DFT results

Crystal  Symmetry  Case  Theory  Remark  Result
NH3 adsorbed on Si(111), with one Cl on each top Si atom  -  coverage 0.87 per nm², intact  RPA+rSE@PBEsol//r2SCAN+rVV10  not checked against measurements  adsorption energy (negative if bound) -0.13 eV
ZnO (hexagonal, P63mc) with 6.25% Sc occupancy on the Zn site (2.6×10²¹ cm⁻³)  -  periodic dopants in the neutral charge state, lattice vectors of the r2SCAN-relaxed undoped host, spin-orbit effects omitted  LAK on r2SCAN geometries  not checked against measurements  Fermi energy measured from the bottom of the conduction band 1.674 eV
gas-phase electron-impact dissociative ionization AsH₂(NH₂) + e⁻ → H⁺ + AsH(NH₂) + 2e⁻  -  -  r2SCAN-D4//ωB97X-D3(BJ)  not checked against measurements  thermochemical onset at 0 K 16.39 eV
amorphous In-Zn-O with In:Zn = 1:2  -  O atom (bonded to 1 In and 3 Zn at 1.94 to 2.12 Å) (the highest in coupling of 3 such), quenched sample no. 1, free of defects  LAK on r2SCAN geometries  such values missed their lab check; a learned potential made the glass  C_Q (e²qQ/h) of ¹⁷O 1.64 MHz
the aqueous cleavage of the Zr-N bond of Zr(OH)3-NHZr(OH)3 (a cluster model of the oxidised surface of a nitride of Zr) by HCl  -  3 further explicit waters, etchant at 1 mol/L, its parts already together, a path on which the metal first binds the new group  PBE0-D3(BJ)/SMD//B3LYP-D4  this method missed its lab check; includes the metal's uptake of water; the metal may hold too few waters; forms with a further bridge, which can be much lower, were left out  ΔG of the reactant complex vs. separated reactants (25 °C) -151.1 kJ/mol; ΔG_TS1 relative to the sum of the isolated reactants (Zr–Cl bond making, T = 25 °C) -123.0 kJ/mol; ΔG of the intermediate vs. separated reactants (bond intact, new ligand other than H2O on the metal, 25 °C) -155.4 kJ/mol; G_rel of the product complex (25 °C, reference: infinitely separated reactants) -206.9 kJ/mol
ruthenium self-diffusion along the symmetric [1-210] tilt grain boundary on the (10-12) plane in hcp Ru  -  -  DFT-r2SCAN  this method missed its lab check  Em(V_Ru) along [1-210] 2.05 eV; Em(V_Ru) along [10-1-1] 2.53 eV; self-interstitial migration barrier along [1-210] (Ru) 0.15 eV
C16 Zr₂Ni  -  r2SCAN-relaxed structure  HSE06 + Boltzmann transport with a constant relaxation time  the same calculation in r2SCAN missed its lab check on Hall coefficients for a constant mean free path; the mean Hall coefficient's sign depends on the scattering that is assumed  ordinary low-field Hall coefficient RH for B ∥ a at 295 K (negative for electrons) 0.870 ×10⁻¹⁰ m³/C; low-field ordinary Hall coefficient RH at 295 K for B ∥ c -3.37 ×10⁻¹⁰ m³/C; direction-averaged initial slope dρ_H/dB of the ordinary Hall resistivity at 295 K (negative if electron-like) -0.543 ×10⁻¹⁰ m³/C
LuRhGe  Pnma  crystal structure from r2SCAN, cell edges b, a, c in order of increasing length  r2SCAN + SOC  -  ballistic conductance per unit area across the (111) plane 0.336 ×10¹⁵ S/m²
aqueous oxidation of the Si-Si bond of Si(OH)-Si under the dimer of a nine-atom cage cut from Si(100) and capped with H (a cluster model of silicon) by H2O2  -  stepwise oxidative pathway, 1 M etchant, 3 added explicit waters  PBE0-D3(BJ)/SMD//B3LYP-D4  this method missed its lab check  Gibbs free energy barrier at 25 °C (largest rise from the reactants or any preceding minimum) 77.6 kJ/mol; log10 of the Eyring rate constant per bond (s⁻¹) at 25 °C and 1 M etchant -0.8
gas-phase dissociative ionization e⁻ + GeH2(iPr) → GeH2 + iPr⁺ + 2 e⁻  -  -  r2SCAN-D4//ωB97X-D3(BJ)  not checked against measurements  thermochemical onset at 0 K 9.28 eV
amorphous InGaZnO4 (cooled at 3 K/ps)  -  Zn atom (bonded to 4 O; 3.07 Å from the defect) at interstitial H (charge -1; as a hydroxyl; nearest metals Ga at 2.4 Å, In at 2.6 Å, Ga at 2.7 Å, Ga at 2.9 Å and Zn at 3.1 Å)  DFT-r2SCAN  such values missed their lab check; a learned potential made the glass; metals trap two of the electrons, and in HSE06 such forms are almost never as stable as charge +1  ⁶⁷Zn quadrupolar coupling constant C_Q 16.1 MHz; EFG asymmetry parameter η 0.67
As-doped Si₃Ge (P-4m2, 2.08% of Ge sites substituted, 2.5×10²⁰ cm⁻³)  -  ordered alloy phase, periodic dopants in the neutral charge state, undoped r2SCAN lattice vectors, spin-orbit effects omitted  LAK on r2SCAN geometries  not checked against measurements  height of the Fermi level above the conduction band bottom for rigid-band doping of the pure crystal to the same free-electron density 0.226 eV; DOS at the Fermi level in the rigid-band approximation (undoped host, same electron density) 2.7e+21 per eV per cm³
amorphous Si₃N₄ with 4.3×10¹⁴ cm⁻² NH₂ and 4.3×10¹⁴ cm⁻² NH  -  reaction N-H* + AlMe2(OiPr) → N-AlMe(OiPr)* + CH4 (AlMe2(OiPr) = isopropoxodimethylaluminium), supercell area of 1.16 nm²  optB88-vdW//r2SCAN+rVV10  r2SCAN+rVV10 missed its lab check on barriers; its edge-sharing tetrahedra may be unusually reactive; one patch of a glass that a learned potential made; the slab has a lower form  Ea from the adsorbed state 1.28 eV; transition-state energy relative to the separated reactants -0.71 eV
amorphous multicomponent oxide with In, Ga and Zn cations in a mole ratio of 2:1:1  -  O atom (bonded to 2 In and 1 Ga at 1.85 to 2.24 Å), quenched sample no. 6, free of defects  LAK on r2SCAN geometries  such values missed their lab check; a learned potential made the glass  C_Q (e²qQ/h) of ¹⁷O 3.52 MHz
3C polytype of SiC (F-43m) with nitrogen substituting for 6.25% of the silicon at a dopant density of 3.0×10²¹ cm⁻³  -  periodic dopant array, charge state q = 0, cell fixed to the undoped r2SCAN lattice, local symmetry 3m, no SOC  TASK on r2SCAN geometries  not checked against measurements  minority-spin energy shift of the lowest split CBM component (doped minus undoped) -0.122 eV; spectral weight of the lowest level of the split conduction band edge (minority spin) 17 %; doping-induced conduction-band-edge shift ΔEc for the second-lowest split component (minority spin) 0.328 eV; spectral weight of the 2nd-lowest sublevel of the split CB edge for minority spin 64 %; shift on doping of the third-lowest level into which the conduction band edge splits (minority spin) 0.517 eV; spectral weight of the third-lowest level into which the conduction band edge splits (minority spin) 8 %
monoclinic HfO₂ with a (013) twin boundary  -  -  DFT-r2SCAN  not checked against measurements; a lower structure may exist; may depend on the cell's size  specific grain boundary energy 1.324 J/m^2; V_exc/A 0.28 Å